the Mo-Rh compound Mo3Rh (Pm-3n) (biaxially strained by +0.75% in the (110) plane) was studied in r2SCAN, where its volume equals 15.4 Å³/atom.

Within HSE06, HfGeO4 (I41/a) (-1.2% biaxial strain in the (110) plane) is found to have a photon energy at which the absorption coefficient reaches 10 μm⁻¹ of 6.630 eV, a reflectance R at λ = 589 nm of 10.96 %, a real refractive index (589 nm) of 1.990, an optical constant k at λ = 589 nm of 0.000, a real refractive index (193 nm) of 2.497 and an optical constant k at λ = 193 nm of 0.020.